{"formula": "gaseous SbH2(NEtMe)", "case": "name: (ethylmethylamido)dihydridoantimony", "xc": "binary-encounter-Bethe (BEB) theory on Hartree-Fock orbitals with an ωB97M-V threshold", "remark": "this method missed its lab check", "peak total electron-impact ionization cross section [Å²]": 15.8}
{"formula": "amorphous Ga-Zn oxide (Ga:Zn = 5:1)", "case": "nearest metal to an H on metal at interstitial H (charge -1)", "xc": "HSE06 ΔSCF on r²SCAN geometries", "remark": "not checked against measurements; a learned potential made the glass; without the cell's charged background, about 0.2 eV higher per unit of positive charge; some sites include a lasting rearrangement of the glass; most sites probably have a lower form", "core-level Zn 2p binding-energy shift (relative to its element's mean in the defect-free film, lowest of 6 sites where that is Zn) [eV]": -0.30, "core-level Zn 2p binding-energy shift (relative to its element's mean in the defect-free film, highest of 6 sites where that is Zn) [eV]": 0.62}
{"formula": "β-Si3N4(0001) functionalized with NH2 at 6.0/nm² and NH at 6.0/nm²", "case": "band of the rock of CH2 bonded to C and N (mixed with the rock of CH3 bonded to C; the lower in wavenumber of 2 such; one mode per cell) at the reacting site after the step N-Hf(NH2)(NEtMe)2* + NH3 → N-Hf(NH2)2(NEtMe)* + HNEtMe (earlier: Hf(NEtMe)4 binds at N-H and loses NEtMe as HNEtMe, then NH3 replaces the grafted group's NEtMe with NH2, releasing HNEtMe), 1.5 nm² cell", "xc": "DFT (PBEsol)", "remark": "not checked against measurements; the product may have lower forms; rough, from few k-points", "infrared intensity (per cell, summed over both in-plane directions) [km/mol]": 0.7}
{"formula": "monoclinic HfO2", "sg": "P21/c", "case": "(Ta_Hf + Ba_Hf) complex, charge -1", "xc": "DFT (r2SCAN)", "remark": "such values missed their lab check, which had only other elements", "initial-state Hf 4f binding-energy shift from the perfect crystal (one atom 3.7 Å from the defect's centre) [eV]": -0.42, "initial-state Hf 4f binding-energy shift from the perfect crystal (one atom 4.4 Å from the defect's centre) [eV]": -0.09}
{"formula": "gallium nitride GaN", "case": "(Sc_Ga + Mn_Ga) complex, charge 0, spin 2, about Cs symmetry, nucleus: Ga with 4 N at 1.94 to 1.95 Å, 3.13 Å from the atom with the most spin, mean of 2 alike", "xc": "PBEsol on HSE06 geometries", "quadrupole coupling eQVzz/h of ⁶⁹Ga [MHz]": -2.81, "net spin on the atom (in its Voronoi cell) [electrons]": 0.014}
{"formula": "amorphous phase of In-Ga-Zn-O with 1:3:6 cation stoichiometry", "case": "Zn atom (with a share of the trapped electrons; neighbours O at 1.99, 2.03 and 2.15 Å; nearest metal Zn at 2.41 Å; 2.61 Å from the defect) at interstitial H (charge -1; as a hydroxyl; nearest metals Zn at 2.6 Å, Zn at 2.6 Å, Zn at 2.6 Å, Ga at 2.6 Å and Zn at 2.8 Å)", "xc": "DFT (r2SCAN)", "remark": "such values missed their lab check; a learned potential made the glass; it may ionize in a larger cell; metals trap two of the electrons, and in HSE06 such forms are almost never as stable as charge +1; includes a lasting rearrangement of the glass", "quadrupole coupling C_Q of ⁶⁷Zn [MHz]": 23.2, "field-gradient asymmetry η": 0.53}
{"formula": "acidic hydrolytic cleavage of the Ge-Ge linkage in the Ge cluster model Ge(GeH3)3-GeH3 with aqueous H3O⁺", "case": "3 further explicit waters, etchant at 1 mol/L, an alternative to the lowest path found, dissociative path", "xc": "PBE0-D3(BJ)/SMD//B3LYP-D4", "remark": "this method missed its lab check; rough, as a constrained structure stands in for a saddle; ωB97M-V's barriers for Ge and SiGe are far above those from measured etch rates", "Gibbs energy barrier at 25 °C (largest rise from the reactants or any minimum reached first) [kJ/mol]": 187.9}
{"formula": "bare, unpassivated (001) surface of the C54 polymorph of TiSi2", "case": "surface Ti atom (bonded to 8 Si, and to C of the adsorbate; 0.1 Å below the adsorbate-free surface's top heavy atom; one of 2 alike) beside reacted CF2 (split into CF (on Si and Ti) and F (on Ti)), coverage 0.64 per nm²", "xc": "PBEsol ΔSCF on r²SCAN+rVV10 geometries", "remark": "its lab check passed, but had no case like this; the thin slab distorts; the surface is metastable, as it has a lower form; its calibration, in a metal, may not carry over; other products may be lower", "core-level Ti 2p3/2 binding energy (from the Fermi level, calibrated to one measured line) [eV]": 453.76}
{"formula": "the reaction MoCl* → Mo* + Cl* on Si-terminated Mo3Si(110) precovered with 5.9 O per nm²", "case": "1.35 nm² cell", "xc": "harmonic transition-state theory on optB88-vdW//rev-vdW-DF2", "remark": "the same calculation in rev-vdW-DF2 missed its lab check on clean surfaces' barriers; the layer rearranges into a higher form than its reference, and a lower one may exist; the barrier may be too high, as the path starts above the reactants' lowest state", "log10 of the backward rate constant in s⁻¹ (300 °C, per site at unit coverages)": 8.5}
{"formula": "otherwise clean (110)-oriented GaAs surface", "case": "reaction Al(CH3)2* → AlCH3* + CH3* (decomposition of an adsorbed fragment; the group's CH3 moves to a surface Ga atom that is bonded to its site, and its Al atom bonds to a surface As atom that is two bonds from its site) at two bonded surface atoms (Ga-CH3 and As-Al(CH3)2), 1.35 nm² cell", "xc": "HSE06-D3(BJ)//r²SCAN+rVV10", "remark": "r2SCAN+rVV10 missed its lab check on barriers; the surface rearranged as it relaxed", "activation barrier (from the start of the path) [eV]": 0.50, "reverse barrier [eV]": 0.20}
{"formula": "amorphous phase of In-Ga-Zn-O with 1:1:2 cation stoichiometry", "case": "Zn atom (bonded to 4 O; 2.67 Å from the defect) at interstitial H (charge -1; as H on metal; nearest metals Zn at 1.8 Å, Zn at 1.8 Å, Zn at 2.5 Å, Zn at 2.7 Å and In at 3.0 Å)", "xc": "HSE06 on r²SCAN geometries", "remark": "such values missed their lab check; a learned potential made the glass; usually not the lowest form at this charge", "quadrupole coupling C_Q of ⁶⁷Zn [MHz]": -21.2}
{"formula": "a-Al2O3/a-SiO2 stack", "case": "O atom (bonded to 3 Al at 1.78 to 1.89 Å; 3.0 Å from the defect's centre; 3.1 Å into the amorphous Al2O3 from the interface) at an O vacancy with added 2 H (charge 0; 1.3 Å into the amorphous Al2O3 from the interface) in a stack", "xc": "hybrid DFT (HSE06)", "remark": "one small model of the interface", "intrinsic-atomic-orbital (IAO) charge of O (ground state) [e]": -0.89}
{"formula": "amorphous In-Ga-Zn oxide (In:Ga:Zn = 2:3:1)", "case": "Ga atom (bonded to 4 O; 3.15 Å from the defect) at an O vacancy (charge 0; the missing O was bonded to 3 In; nearest metals In at 1.4 Å, In at 2.1 Å, In at 2.2 Å, Ga at 3.1 Å and Zn at 3.3 Å)", "xc": "DFT (r2SCAN)", "remark": "not checked against measurements; a learned potential made the glass; with the core hole its sign may differ", "initial-state Ga 1s binding-energy shift (relative to its element's mean in the defect-free film) [eV]": -0.59, "initial-state Ga 1s binding-energy shift (relative to the same atom without the defect) [eV]": 0.07}
{"formula": "Si3H8* dissociation to SiH3SiH2* and SiH3* on the Si-terminated NbSi2(10-12) surface at a precoverage of 5.2 I nm⁻²", "case": "1.53 nm² cell", "xc": "harmonic transition-state theory on r²SCAN+rVV10//rev-vdW-DF2", "remark": "the same calculation in rev-vdW-DF2 missed its lab check on clean surfaces' barriers; the layer rearranges into a higher form than its reference, and a lower one may exist; an adsorbed state may be short-lived; DFT didn't follow the whole path", "log10 of the backward rate constant in s⁻¹ (300 °C, per site at unit coverages)": -3.4}
{"formula": "amorphous phase of In-Ga-Zn-O with 3:2:1 cation stoichiometry", "case": "O atom (bonded to 2 In and 2 Ga at 1.92 to 2.30 Å), defect-free, quenched sample 8", "xc": "r²SCAN with semicore states", "remark": "such values missed their lab check; a learned potential made the glass", "quadrupole coupling C_Q of ¹⁷O [MHz]": 3.30}
{"formula": "fourth transition state in the aqueous cleavage of the Si-N bond of Si(NH2)(OH)2-N(SiH3)2 (a cluster model of silicon nitride) by HF2⁻ with NH4⁺", "case": "3 further explicit waters, etchant at 1 mol/L, its parts already together, associative path; at this point: Si-N breaks", "xc": "ωB97M-V/SMD//B3LYP-D4", "Si-N Wiberg bond order (bond to the leaving group)": 0.21, "intrinsic atomic orbital charge on the central Si [e]": 1.89, "intrinsic atomic orbital charge on the leaving N [e]": -1.12}
{"formula": "Ge(111) with 100% of its topmost atoms present as Ge–H (one H each)", "case": "band of the symmetric Hf-N stretch of N bonded to two C and Hf (mixed with the rock of CH3 bonded to N; symmetric N-C stretch of CH3 bonded to N; one mode per cell) at the reacting site after the step Ge-H* + Hf(NMe2)4 → Ge-Hf(NMe2)3* + HNMe2, 1.2 nm² cell", "xc": "rev-vdW-DF2", "remark": "the product may have lower forms", "mean length of the stretching bonds [Å]": 2.018}
{"formula": "gas-phase abstraction Ru(CH2CHCH2)2(cod) + CH3 → Ru(cyclo[CH2CH2CHCHCH2CHCHCH])(CH2CHCH2)2 + CH4", "case": "cod: 1,5-cyclooctadiene", "xc": "r²SCAN-D4//ωB97X-D3(BJ)", "remark": "the same calculation in ωB97M-V missed its lab check on transition metals' reaction enthalpies", "reaction enthalpy at 298 K [kJ/mol]": -35.0}
{"formula": "an O vacancy near the interface of amorphous Al2O3 on β-Ga2O3(-201)", "case": "0.7 Å into the amorphous Al2O3 from interface 2, total charge +2, reaction: H in the O vacancy + H on a nearby anion → the vacancy + H2", "xc": "HSE06 + transition-state theory with a kT/h prefactor", "remark": "one path at one site in one model; the reactants have a lower arrangement; not checked against measurements", "log10 of the zero-point-corrected forward rate per second (at 125 °C)": 7.1, "log10 of the zero-point-corrected forward rate per second (at 400 °C)": 9.7}
{"formula": "bare AlN (10-10) substrate", "case": "C atom (bonded to 3 H and C) of adsorbed Pt(MeCp)Me3 (with a ligand detached from its metal), coverage 1.08 per nm²", "xc": "r²SCAN+rVV10", "remark": "partly dissociated, with a bond stretched by over 18%", "shortest bond length C-H [Å]": 1.09, "longest bond length C-H [Å]": 1.10, "bond length C-C [Å]": 1.49, "height above the adsorbate-free surface's top heavy atom [Å]": 3.1}
{"formula": "bare Ir(111)", "case": "band of the umbrella of CH3 bonded to Pt (the higher in wavenumber of 2 such; one mode per cell) at the reacting site after the step Pt(MeCp)Me3 → C9H15Pt* + H* (Pt(MeCp)Me3 dissociates at a C-H bond of the ring's methyl), 1.0 nm² cell", "xc": "rev-vdW-DF2", "remark": "not checked against measurements; the product may have lower forms", "infrared intensity (per cell, field normal to the surface) [km/mol]": 40}
{"formula": "Zn-doped AlP (F-43m, 3.8×10²⁰ cm⁻³, 1.56% of Al sites substituted)", "case": "periodic array of neutral dopants, at the undoped r2SCAN lattice, no spin-orbit coupling", "xc": "TASK on r²SCAN geometries", "remark": "not checked against measurements", "Fermi level below the valence band edge (undoped host with as many holes in jellium) [eV]": 0.082}
{"formula": "ligand redistribution RhF6(g) + AlI3(g) → RhF5I(g) + AlFI2(g)", "xc": "r²SCAN-D4 on a saddle from the learned potential OrbMol-v2", "remark": "not checked against measurements; DFT didn't confirm this saddle", "transition-state electronic energy relative to the separated reactants (quartet path, step 2 of 2) [kJ/mol]": -291.2}
{"formula": "tantalum silicide TaSi2", "sg": "P6222", "case": "Be_Ta defect", "xc": "optB86b-vdW on r²SCAN geometries", "remark": "not checked against measurements", "solution energy (against bulk Be and bulk Ta) [eV]": 3.33}